Computed values

HISS gives O_i defect in amorphous In-Zn oxide, cation ratio In:Zn = 2:1 (remark: a learned potential made the glass; not checked against measurements, and a related check on crystals missed) a standard deviation over sites of the transition level above valence band (0/-2) of 0.16 eV.